Calculated properties

r²SCAN + T-matrix and Boltzmann transport predicts that a F interstitial defect in zinc-blende BP in F-43m (+1 charge state, excluding phonon scattering by free carriers) (remark: this method missed its lab check on dopants that give free carriers; rough, as an atom is too loosely held to be harmonic; its structure depends on the supercell's size) has a lattice thermal conductivity at 300 K (1e17 defects/cm³) of 472 W/(m K), a lattice thermal conductivity at 300 K (1e18 defects/cm³) of 462 W/(m K), a lattice thermal conductivity at 300 K (1e19 defects/cm³) of 403 W/(m K), a lattice thermal conductivity at 300 K (1e20 defects/cm³) of 246 W/(m K) and a lattice thermal conductivity at 300 K (1e21 defects/cm³) of 97.0 W/(m K). HSE06 (partly with r²SCAN force constants) + T-matrix and Boltzmann transport gives a Gd-on-Al substitution in w-AlN (direction-averaged value for charge-neutral defects) (remark: the same calculation in r2SCAN missed its lab check) a lattice thermal conductivity at 300 K (1e17 defects/cm³) of 336 W/(m K), a lattice thermal conductivity at 300 K (1e18 defects/cm³) of 314 W/(m K), a lattice thermal conductivity at 300 K (1e19 defects/cm³) of 242 W/(m K), a lattice thermal conductivity at 300 K (1e20 defects/cm³) of 113 W/(m K) and a lattice thermal conductivity at 300 K (1e21 defects/cm³) of 29.7 W/(m K). HSE06 (partly with r²SCAN force constants) + T-matrix and Boltzmann transport predicts that substitutional Au in Si-I (q = -1, n_def = 1 × 10²⁰ cm⁻³, no scattering by free carriers) (remark: the same calculation in r2SCAN missed its lab check on dopants that give free carriers; rough, as its electronic state depends on the k-points; the force constants are rough) has a lattice thermal conductivity at 300 K (with only the defect's mass change) of 61.3 W/(m K) and a lattice thermal conductivity at 300 K (with only the defect's force-constant change) of 65.4 W/(m K). r²SCAN + T-matrix and Boltzmann transport gives a Ga-on-Zn substitution in wurtzite ZnO (direction-averaged, q = +1, n_def = 1e20 cm⁻³, carrier-phonon scattering not included) (remark: this method missed its lab check on dopants that give free carriers; the defect's scattering is probably a little low) a lattice thermal conductivity at 300 K (with only the defect's force-constant change) of 43.9 W/(m K).